monoclinic ZrO₂, Hᵢ–La_Zr center, charge -1, spin 1/2, about C1 symmetry, nucleus: Zr with 7 O at 2.06 to 2.28 Å, 3.58 Å from the atom with the most spin by DD-PBE0 on HSE06 geometries (remark: hardly checked against measurements for such a metal; this charge is never the stable one; the orbital term is left out, and may be large; the isotropic part lacks core polarization) => Zr-91 spin-dipolar hyperfine constant A_dip (A∥ = A_iso + 2A_dip) 0.67 MHz
α-Al₂O₃, Zr_Al–Ca_Al center, charge +1, spin 1/2, about C1 symmetry, nucleus: Zr with 6 O at 2.01 to 2.09 Å, part of the defect, 5.37 Å from the atom with the most spin by DD-PBE0 on HSE06 geometries (remark: the isotropic part lacks core polarization) => Zr-91 spin-dipolar hyperfine constant A_dip (A∥ = A_iso + 2A_dip) -0.06 MHz
Hf1 O4 Zr1 (space group Pc), Hᵢ–La_Hf center, polar orthorhombic phase, Hf and Zr in alternate (001) planes, charge +1, spin 1/2, about C1 symmetry, nucleus: Zr with 7 O at 2.02 to 2.30 Å, 4.01 Å from the atom with the most spin by PBEsol on HSE06 geometries (remark: a lower, rearranged state exists; the isotropic part lacks core polarization) => Zr-91 spin-dipolar hyperfine constant A_dip (A∥ = A_iso + 2A_dip) -5.83 MHz
α-quartz SiO2 (space group P3221), Zr on Si's site next to Zr on Si's site, charge -1, spin 1/2, about C1 symmetry, nucleus: Zr with 4 O at 1.97 to 1.99 Å, part of the defect and with the most spin by PBEsol on HSE06 geometries (remark: hardly checked against measurements for such a metal; a lower, rearranged state exists; the orbital term is left out, and may be large; the isotropic part lacks core polarization) => Zr-91 spin-dipolar hyperfine constant A_dip (A∥ = A_iso + 2A_dip) -13.9 MHz
ferroelectric orthorhombic HfO₂, Zr_Hf–La_Hf center, charge 0, spin 1/2, about C1 symmetry, nucleus: Zr with 7 O at 1.98 to 2.31 Å, part of the defect, 3.69 Å from the atom with the most spin by HSE06 (remark: a lower, rearranged state exists; the electron may be partly the host's own; the isotropic part lacks core polarization) => Zr-91 spin-dipolar hyperfine constant A_dip (A∥ = A_iso + 2A_dip) -0.08 MHz
Al1 N1, V_N–Zr_Al center, charge 0, spin 1, about Cs symmetry, nucleus: Zr with 4 N at 2.10 to 2.86 Å, part of the defect and with the most spin by DD-PBE0 on HSE06 geometries (remark: hardly checked against measurements for such a metal; the orbital term is left out, and may be large; the isotropic part lacks core polarization) => Zr-91 spin-dipolar hyperfine constant A_dip (A∥ = A_iso + 2A_dip) -6.91 MHz